DFT results

- monoclinic hafnium dioxide, (Cu_i + N_O) complex, energetically preferred configuration in each charge state: DD-r2SCAN (remark: not checked against measurements) transition level above valence band (+2/+1) 1.95 eV, pressure coefficient of the transition level's height above the valence band (+2/+1) 5 meV/GPa, pressure coefficient of the transition level's depth below the conduction band (+2/+1) 3 meV/GPa